Relaxed structures from a DFT study of Fe on Pt's site at the 1/2⟨110⟩ 60° dislocation in Pt (Fm-3m)

They can include metastable forms and reference structures, such as a clean host or a free molecule. Learned potentials proposed many of the starting structures, and made any amorphous part.

The defect in the dipole's cell (FePt629, net moment 5 μB), relaxed in PBEsol with the first 417 atoms held:
630
Lattice="42.2779 0 -0.6929 1.1936 27.1104 0.6847 0 0 8.3149" pbc="T T T"
Pt 19.886 1.14 -0.294
Pt 40.86 10.074 -0.264
Pt 42.398 12.442 -0.335
Pt 14.929 1.365 -0.198
Pt 28.166 5.28 -0.194
Pt 23.306 5.441 -0.23
Pt 25.012 7.633 -0.173
Pt 39.349 7.726 -0.17
Pt 36.134 9.88 -0.16
Pt 41.211 3.319 -0.053
Pt 37.839 5.403 -0.083
Pt 29.799 7.508 -0.136
Pt 34.577 7.553 -0.115
Pt 31.403 9.778 -0.118
Pt 26.667 9.852 -0.117
Pt 23.578 12.271 -0.046
Pt 20.491 14.74 0.061
Pt 22.11 16.962 0.119
Pt 6.497 8.136 0.16
Pt 19.104 19.406 0.208
Pt 20.867 21.591 0.25
Pt 3.283 10.302 0.276
Pt 22.611 23.738 0.27
Pt 1.832 7.935 0.397
Pt 19.376 26.111 0.375
Pt 3.902 3.552 0.641
Pt 0.425 5.613 0.55
Pt 2.385 1.282 0.67
Pt 5.384 5.79 0.67
Pt 7.409 1.505 0.841
Pt 22.359 1.022 1.047
Pt 17.409 1.259 1.143
Pt 24.053 3.176 1.091
Pt 12.444 1.446 1.191
Pt 19.124 3.394 1.151
Pt 9.064 3.68 1.159
Pt 30.59 5.237 1.244
Pt 25.738 5.352 1.16
Pt 20.866 5.542 1.173
Pt 15.929 5.752 1.247
Pt 27.405 7.556 1.227
Pt 22.625 7.728 1.214
Pt 41.734 7.829 1.162
Pt 38.498 9.97 1.181
Pt 14.135 3.605 1.255
Pt 35.419 5.313 1.308
Pt 40.266 5.507 1.277
Pt 10.762 5.854 1.346
Pt 32.19 7.507 1.269
Pt 36.963 7.631 1.253
Pt 17.899 7.949 1.26
Pt 13.284 8.148 1.343
Pt 29.034 9.793 1.27
Pt 33.769 9.811 1.255
Pt 24.306 9.941 1.27
Pt 19.616 10.17 1.302
Pt 25.925 12.167 1.324
Pt 42.171 1.156 1.377
Pt 8.763 8.133 1.436
Pt 14.958 10.408 1.369
Pt 21.236 12.392 1.36
Pt 16.558 12.638 1.411
Pt 22.828 14.614 1.423
Pt 2.049 26.11 1.411
Pt 7.009 26.345 1.436
Pt 10.299 10.499 1.458
Pt 11.866 12.784 1.473
Pt 18.149 14.861 1.467
Pt 13.451 15.044 1.499
Pt 8.742 15.061 1.545
Pt 19.773 17.083 1.526
Pt 15.062 17.283 1.539
Pt 10.327 17.362 1.539
Pt 7.154 19.589 1.536
Pt 3.893 21.74 1.505
Pt 8.726 21.892 1.52
Pt 5.439 24.047 1.453
Pt 5.625 10.413 1.583
Pt 7.17 12.741 1.56
Pt 4.032 14.919 1.631
Pt 5.595 17.263 1.58
Pt 21.477 19.298 1.577
Pt 2.381 19.417 1.591
Pt 16.719 19.502 1.596
Pt 11.931 19.631 1.558
Pt 13.566 21.857 1.617
Pt 10.327 24.161 1.561
Pt 4.186 8.041 1.68
Pt 0.937 10.184 1.742
Pt 2.468 12.557 1.679
Pt 18.426 21.693 1.653
Pt 20.14 23.853 1.695
Pt 15.229 24.049 1.711
Pt 21.849 25.993 1.715
Pt 11.971 26.372 1.709
Pt 16.908 26.219 1.792
Pt 2.878 5.714 1.933
Pt 1.406 3.435 2.005
Pt 4.893 1.414 2.082
Pt 6.46 3.672 2.175
Pt 42.398 12.442 2.437
Pt 19.886 1.14 2.478
Pt 9.943 1.492 2.474
Pt 21.594 3.28 2.498
Pt 23.306 5.441 2.541
Pt 40.859 10.074 2.507
Pt 14.929 1.365 2.573
Pt 16.637 3.508 2.587
Pt 28.166 5.28 2.577
Pt 18.411 5.65 2.59
Pt 8.079 5.824 2.644
Pt 29.799 7.508 2.636
Pt 25.012 7.633 2.599
Pt 39.349 7.726 2.602
Pt 20.252 7.835 2.617
Pt 36.134 9.88 2.612
Pt 41.211 3.319 2.719
Pt 11.615 3.668 2.662
Pt 37.839 5.403 2.688
Pt 13.394 5.828 2.683
Pt 34.577 7.553 2.657
Pt 15.576 8.061 2.684
Pt 31.403 9.778 2.654
Pt 26.667 9.852 2.654
Pt 21.955 10.049 2.667
Pt 17.285 10.295 2.717
Pt 23.578 12.271 2.726
Pt 11.017 8.177 2.773
Pt 12.629 10.482 2.798
Pt 18.898 12.518 2.77
Pt 14.214 12.732 2.826
Pt 20.491 14.74 2.833
Pt 2.986 23.939 2.84
Pt 4.534 26.236 2.789
Pt 6.497 8.136 2.932
Pt 7.97 10.47 2.898
Pt 9.519 12.784 2.899
Pt 15.803 14.967 2.87
Pt 11.096 15.078 2.904
Pt 22.11 16.962 2.891
Pt 17.423 17.193 2.923
Pt 7.96 17.331 2.938
Pt 12.695 17.344 2.923
Pt 4.767 19.512 2.939
Pt 9.541 19.634 2.925
Pt 6.312 21.83 2.886
Pt 11.142 21.902 2.95
Pt 7.883 24.131 2.87
Pt 9.486 26.403 2.935
Pt 3.283 10.302 3.048
Pt 4.817 12.664 3.001
Pt 6.387 15.004 2.968
Pt 3.231 17.173 3.01
Pt 19.104 19.406 2.98
Pt 14.325 19.58 2.967
Pt 20.867 21.591 3.021
Pt 15.994 21.783 3.035
Pt 22.611 23.738 3.042
Pt 12.779 24.121 3.044
Pt 1.679 14.814 3.077
Pt 17.681 23.958 3.103
Pt 19.376 26.111 3.147
Pt 1.832 7.935 3.169
Pt 14.443 26.308 3.173
Pt 0.425 5.613 3.322
Pt 2.385 1.282 3.441
Pt 3.902 3.552 3.412
Pt 5.385 5.79 3.442
Pt 7.409 1.505 3.613
Pt 22.359 1.022 3.818
Pt 17.409 1.259 3.915
Pt 24.053 3.176 3.863
Pt 19.124 3.394 3.923
Pt 9.064 3.68 3.931
Pt 25.738 5.352 3.931
Pt 20.866 5.543 3.944
Pt 41.734 7.829 3.933
Pt 12.444 1.446 3.963
Pt 14.135 3.605 4.027
Pt 30.59 5.237 4.016
Pt 40.266 5.507 4.048
Pt 15.929 5.752 4.018
Pt 32.19 7.507 4.04
Pt 27.405 7.556 3.998
Pt 36.963 7.631 4.025
Pt 22.625 7.728 3.986
Pt 17.9 7.949 4.032
Pt 29.034 9.793 4.042
Pt 33.769 9.811 4.026
Pt 24.306 9.941 4.042
Pt 38.498 9.97 3.953
Pt 42.171 1.156 4.149
Pt 35.419 5.313 4.079
Pt 10.763 5.854 4.118
Pt 13.284 8.148 4.114
Pt 19.616 10.17 4.074
Pt 14.958 10.408 4.14
Pt 25.925 12.167 4.095
Pt 21.236 12.392 4.132
Pt 8.763 8.133 4.208
Pt 10.299 10.499 4.23
Pt 16.558 12.638 4.183
Pt 11.866 12.784 4.245
Pt 22.828 14.614 4.195
Pt 18.149 14.861 4.239
Pt 5.439 24.047 4.225
Pt 2.049 26.11 4.182
Pt 7.009 26.345 4.208
Pt 7.17 12.741 4.331
Pt 13.451 15.044 4.271
Pt 8.742 15.061 4.316
Pt 19.773 17.083 4.298
Pt 15.062 17.283 4.311
Pt 10.327 17.362 4.311
Pt 21.477 19.298 4.349
Pt 7.153 19.589 4.308
Pt 11.931 19.631 4.33
Pt 3.893 21.74 4.277
Pt 8.726 21.892 4.292
Pt 10.327 24.161 4.332
Pt 5.625 10.413 4.355
Pt 2.468 12.557 4.45
Pt 4.032 14.919 4.403
Pt 5.595 17.263 4.352
Pt 2.381 19.417 4.362
Pt 16.719 19.502 4.367
Pt 18.426 21.693 4.425
Pt 13.566 21.857 4.389
Pt 4.186 8.041 4.452
Pt 0.937 10.184 4.514
Pt 20.14 23.853 4.467
Pt 15.229 24.049 4.482
Pt 21.849 25.992 4.487
Pt 11.971 26.372 4.48
Pt 16.908 26.219 4.564
Pt 2.878 5.714 4.705
Pt 1.406 3.435 4.777
Pt 4.894 1.414 4.854
Pt 6.46 3.672 4.947
Pt 19.886 1.14 5.25
Pt 9.943 1.492 5.246
Pt 42.398 12.442 5.208
Pt 14.929 1.365 5.345
Pt 21.594 3.28 5.27
Pt 28.166 5.28 5.349
Pt 23.306 5.441 5.313
Pt 40.859 10.074 5.279
Pt 16.638 3.508 5.359
Pt 11.615 3.668 5.433
Pt 18.412 5.65 5.362
Pt 8.079 5.824 5.416
Pt 29.799 7.508 5.408
Pt 25.012 7.633 5.37
Pt 34.577 7.553 5.428
Pt 39.349 7.726 5.373
Pt 20.252 7.835 5.389
Pt 31.403 9.778 5.425
Pt 26.667 9.852 5.426
Pt 36.134 9.88 5.384
Pt 21.955 10.049 5.439
Pt 41.211 3.319 5.491
Pt 37.839 5.403 5.46
Pt 13.394 5.828 5.455
Pt 15.576 8.061 5.456
Pt 11.017 8.177 5.545
Pt 17.285 10.295 5.489
Pt 23.578 12.271 5.498
Pt 18.898 12.518 5.542
Pt 12.629 10.482 5.569
Pt 14.214 12.732 5.597
Pt 20.491 14.74 5.604
Pt 15.803 14.967 5.641
Pt 2.986 23.939 5.612
Pt 7.883 24.131 5.642
Pt 4.534 26.236 5.56
Pt 6.497 8.136 5.703
Pt 7.97 10.47 5.67
Pt 9.519 12.784 5.67
Pt 6.387 15.004 5.739
Pt 11.096 15.078 5.675
Pt 22.11 16.962 5.663
Pt 17.423 17.193 5.695
Pt 7.96 17.331 5.71
Pt 12.695 17.344 5.695
Pt 4.767 19.512 5.711
Pt 9.541 19.634 5.697
Pt 14.325 19.58 5.739
Pt 6.312 21.83 5.658
Pt 11.142 21.902 5.722
Pt 9.486 26.403 5.706
Pt 3.283 10.302 5.819
Pt 4.817 12.664 5.772
Pt 1.679 14.814 5.848
Pt 3.231 17.173 5.782
Pt 19.104 19.406 5.751
Pt 20.867 21.591 5.793
Pt 15.994 21.783 5.807
Pt 22.61 23.738 5.813
Pt 12.779 24.121 5.815
Pt 1.832 7.935 5.94
Pt 17.68 23.958 5.875
Pt 19.376 26.111 5.919
Pt 14.443 26.308 5.944
Pt 0.425 5.613 6.093
Pt 2.385 1.282 6.213
Pt 3.902 3.552 6.184
Pt 5.385 5.79 6.213
Pt 7.409 1.505 6.384
Pt 22.359 1.022 6.59
Pt 24.053 3.176 6.634
Pt 17.409 1.259 6.687
Pt 12.444 1.446 6.735
Pt 19.124 3.394 6.695
Pt 9.064 3.68 6.702
Pt 25.738 5.352 6.703
Pt 20.866 5.543 6.716
Pt 41.734 7.829 6.705
Pt 38.498 9.97 6.725
Pt 14.135 3.605 6.798
Pt 30.59 5.237 6.788
Pt 40.266 5.507 6.82
Pt 15.929 5.752 6.79
Pt 32.19 7.507 6.812
Pt 27.405 7.556 6.77
Pt 36.963 7.631 6.797
Pt 22.625 7.728 6.758
Pt 17.9 7.949 6.803
Pt 29.034 9.793 6.814
Pt 33.769 9.811 6.798
Pt 24.306 9.941 6.814
Pt 19.616 10.17 6.846
Pt 42.171 1.156 6.921
Pt 35.419 5.313 6.851
Pt 10.762 5.854 6.889
Pt 13.284 8.148 6.886
Pt 14.958 10.408 6.912
Pt 25.925 12.167 6.867
Pt 21.236 12.392 6.904
Pt 8.763 8.133 6.98
Pt 10.299 10.499 7.002
Pt 16.558 12.638 6.954
Pt 11.866 12.784 7.017
Pt 22.828 14.614 6.966
Pt 18.149 14.861 7.011
Pt 13.451 15.044 7.042
Pt 3.893 21.74 7.048
Pt 5.439 24.047 6.996
Pt 2.049 26.11 6.954
Pt 7.009 26.345 6.979
Pt 5.625 10.413 7.126
Pt 7.17 12.741 7.103
Pt 8.742 15.061 7.088
Pt 19.773 17.083 7.07
Pt 5.595 17.263 7.123
Pt 15.062 17.283 7.083
Pt 10.327 17.362 7.083
Pt 21.477 19.298 7.12
Pt 2.381 19.417 7.134
Pt 16.719 19.502 7.139
Pt 7.153 19.589 7.08
Pt 11.931 19.631 7.101
Pt 8.726 21.892 7.063
Pt 10.327 24.161 7.104
Pt 4.186 8.041 7.224
Pt 2.468 12.557 7.222
Pt 4.032 14.919 7.174
Pt 18.426 21.693 7.196
Pt 13.566 21.857 7.16
Pt 20.14 23.853 7.239
Pt 0.937 10.184 7.286
Pt 15.229 24.049 7.254
Pt 21.849 25.992 7.259
Pt 16.908 26.219 7.336
Pt 11.971 26.372 7.252
Pt 1.406 3.435 7.549
Pt 2.878 5.714 7.477
Pt 4.893 1.414 7.625
Pt 6.46 3.672 7.718
Pt 9.943 1.492 8.018
Pt 21.594 3.28 8.042
Pt 16.637 3.508 8.131
Pt 18.411 5.65 8.134
Pt 11.615 3.668 8.205
Pt 8.079 5.824 8.187
Pt 13.393 5.828 8.227
Pt 20.252 7.835 8.16
Pt 15.576 8.061 8.227
Pt 21.955 10.049 8.211
Pt 11.017 8.177 8.317
Pt 17.285 10.295 8.261
Pt 12.629 10.482 8.341
Pt 18.898 12.518 8.314
Pt 4.533 26.236 8.332
Pt 7.97 10.47 8.442
Pt 14.214 12.732 8.369
Pt 9.519 12.784 8.442
Pt 15.803 14.967 8.413
Pt 11.096 15.078 8.447
Pt 6.312 21.83 8.429
Pt 2.986 23.939 8.384
Pt 7.883 24.131 8.414
Pt 4.817 12.664 8.544
Pt 6.387 15.004 8.511
Pt 17.423 17.193 8.467
Pt 7.96 17.331 8.482
Pt 12.695 17.344 8.467
Pt 4.767 19.512 8.483
Pt 9.541 19.634 8.468
Pt 14.325 19.58 8.511
Pt 11.142 21.902 8.493
Pt 9.485 26.403 8.478
Pt 1.679 14.814 8.62
Pt 3.231 17.173 8.554
Pt 15.994 21.783 8.578
Pt 17.68 23.958 8.647
Pt 12.779 24.121 8.587
Pt 14.443 26.308 8.716
Pt 24.829 0.911 -0.365
Pt 29.762 0.762 -0.281
Pt 26.504 3.083 -0.283
Pt 39.259 14.587 -0.256
Pt 37.696 12.225 -0.21
Pt 36.099 16.733 -0.157
Pt 31.401 2.982 -0.146
Pt 33.005 5.251 -0.1
Pt 28.278 12.092 -0.077
Pt 32.987 12.086 -0.123
Pt 29.862 14.351 -0.05
Pt 34.556 14.412 -0.137
Pt 34.72 0.802 -0.034
Pt 39.684 1.028 0.011
Pt 36.294 3.098 -0.035
Pt 25.169 14.496 0.011
Pt 31.434 16.651 -0.032
Pt 32.959 19.097 -0.011
Pt 26.768 16.727 0.056
Pt 28.437 18.989 0.09
Pt 31.05 21.275 0.092
Pt 23.827 19.185 0.164
Pt 25.81 21.384 0.178
Pt 27.612 23.522 0.176
Pt 29.303 25.676 0.249
Pt 32.683 23.437 0.27
Pt 24.329 25.873 0.28
Pt 34.31 25.642 0.543
Pt 36.283 21.358 0.639
Pt 37.794 23.59 0.737
Pt 39.336 25.854 0.741
Pt 42.792 23.822 0.778
Pt 41.293 21.53 0.857
Pt 27.293 0.818 1.033
Pt 39.893 19.21 1.021
Pt 40.049 12.329 1.116
Pt 41.607 14.703 1.063
Pt 32.238 0.747 1.239
Pt 28.95 3.017 1.153
Pt 35.34 12.14 1.225
Pt 36.909 14.477 1.195
Pt 38.443 16.837 1.151
Pt 33.847 3.013 1.314
Pt 30.634 12.062 1.29
Pt 32.21 14.365 1.296
Pt 33.756 16.685 1.297
Pt 35.23 19.004 1.273
Pt 37.201 0.908 1.395
Pt 38.748 3.203 1.352
Pt 27.514 14.403 1.368
Pt 29.1 16.653 1.399
Pt 30.703 18.959 1.433
Pt 24.441 16.839 1.477
Pt 26.148 19.075 1.515
Pt 28.339 21.305 1.523
Pt 33.652 21.308 1.531
Pt 23.318 21.484 1.603
Pt 30.136 23.453 1.555
Pt 25.099 23.624 1.608
Pt 26.813 25.761 1.629
Pt 0.868 17.071 1.684
Pt 31.79 25.648 1.74
Pt 35.252 23.484 1.955
Pt 36.831 25.736 2.078
Pt 41.837 25.983 2.121
Pt 38.834 21.43 2.221
Pt 40.317 23.703 2.174
Pt 42.272 19.316 2.333
Pt 24.829 0.911 2.407
Pt 29.754 0.776 2.491
Pt 26.504 3.083 2.489
Pt 39.26 14.586 2.516
Pt 40.79 16.961 2.453
Pt 37.544 19.096 2.52
Pt 31.403 2.985 2.626
Pt 32.986 12.083 2.648
Pt 37.696 12.223 2.563
Pt 34.558 14.399 2.637
Pt 36.098 16.731 2.617
Pt 34.724 0.805 2.736
Pt 36.295 3.097 2.736
Pt 33.005 5.251 2.671
Pt 28.278 12.093 2.694
Pt 29.864 14.354 2.721
Pt 31.431 16.645 2.74
Pt 39.687 1.031 2.782
Pt 25.169 14.496 2.783
Pt 26.768 16.727 2.827
Pt 32.96 19.02 2.774
Pt 28.436 18.987 2.861
Pt 23.826 19.184 2.937
Pt 31.013 21.28 2.873
Pt 1.463 21.637 2.912
Pt 25.796 21.383 2.952
Pt 27.608 23.521 2.951
Pt 29.301 25.675 3.024
Pt 32.695 23.446 3.061
Pt 24.328 25.873 3.052
Pt 34.317 25.654 3.313
Pt 36.326 21.365 3.421
Pt 37.83 23.598 3.511
Pt 39.351 25.862 3.511
Pt 41.307 21.531 3.629
Pt 42.8 23.823 3.55
Pt 27.293 0.82 3.806
Pt 41.607 14.703 3.835
Pt 39.893 19.211 3.794
Pt 28.951 3.018 3.926
Pt 40.048 12.33 3.888
Pt 38.443 16.841 3.923
Pt 32.246 0.75 4.011
Pt 35.34 12.138 3.999
Pt 36.91 14.478 3.965
Pt 35.231 19.017 4.046
Pt 33.849 3.015 4.085
Pt 38.751 3.205 4.124
Pt 30.633 12.062 4.062
Pt 27.514 14.403 4.14
Pt 32.211 14.362 4.068
Pt 33.758 16.68 4.073
Pt 37.21 0.913 4.168
Pt 29.098 16.654 4.172
Pt 24.441 16.839 4.249
Pt 30.699 18.962 4.205
Pt 26.148 19.076 4.287
Pt 28.369 21.309 4.291
Pt 30.161 23.452 4.336
Pt 33.732 21.33 4.421
Pt 23.325 21.485 4.379
Pt 25.103 23.625 4.382
Pt 26.815 25.762 4.401
Pt 0.868 17.071 4.456
Pt 31.8 25.653 4.501
Pt 35.294 23.515 4.719
Pt 40.318 23.703 4.948
Pt 36.853 25.748 4.851
Pt 41.839 25.983 4.895
Pt 38.838 21.431 4.995
Pt 42.271 19.317 5.106
Pt 24.829 0.911 5.179
Pt 40.791 16.962 5.224
Pt 29.766 0.764 5.264
Pt 26.504 3.083 5.261
Pt 37.696 12.225 5.335
Pt 39.259 14.588 5.288
Pt 37.534 19.11 5.3
Pt 31.404 2.984 5.398
Pt 33.005 5.252 5.443
Pt 32.987 12.085 5.421
Pt 34.557 14.41 5.408
Pt 36.099 16.735 5.387
Pt 34.73 0.809 5.51
Pt 36.297 3.1 5.508
Pt 28.278 12.092 5.466
Pt 29.864 14.353 5.493
Pt 31.431 16.647 5.512
Pt 32.954 19.039 5.549
Pt 39.688 1.03 5.554
Pt 25.169 14.497 5.554
Pt 26.768 16.728 5.599
Pt 28.436 18.989 5.631
Pt 31.115 21.279 5.648
Pt 23.828 19.185 5.708
Pt 25.827 21.386 5.723
Pt 1.464 21.637 5.686
Pt 27.623 23.524 5.72
Pt 29.309 25.679 5.793
Pt 24.329 25.873 5.823
Pt 32.735 23.441 5.853
Pt 34.329 25.661 6.088
Pt 36.25 21.364 6.194
Pt 37.793 23.582 6.289
Pt 42.793 23.821 6.323
Pt 39.34 25.855 6.286
Pt 41.293 21.531 6.403
Pt 27.296 0.82 6.577
Pt 41.607 14.703 6.606
Pt 39.89 19.212 6.565
Pt 28.952 3.015 6.696
Pt 40.049 12.33 6.659
Pt 36.909 14.482 6.737
Pt 38.443 16.842 6.692
Pt 32.244 0.746 6.784
Pt 30.634 12.062 6.833
Pt 35.34 12.143 6.77
Pt 32.211 14.368 6.84
Pt 33.755 16.703 6.848
Pt 35.222 19.037 6.826
Pt 37.208 0.913 6.94
Pt 33.848 3.015 6.857
Pt 38.749 3.203 6.896
Pt 27.515 14.404 6.912
Pt 29.1 16.654 6.944
Pt 24.441 16.838 7.021
Pt 30.696 18.96 6.975
Pt 26.149 19.075 7.059
Pt 28.39 21.308 7.062
Fe 33.636 21.315 7.112
Pt 23.328 21.485 7.147
Pt 30.148 23.452 7.097
Pt 0.868 17.071 7.228
Pt 25.105 23.626 7.151
Pt 26.815 25.763 7.171
Pt 31.802 25.637 7.274
Pt 35.205 23.452 7.493
Pt 36.832 25.739 7.622
Pt 40.303 23.7 7.717
Pt 41.833 25.981 7.666
Pt 38.811 21.43 7.763
Pt 42.27 19.317 7.878
Pt 40.79 16.961 7.995
Pt 37.539 19.094 8.065
Pt 1.46 21.637 8.456
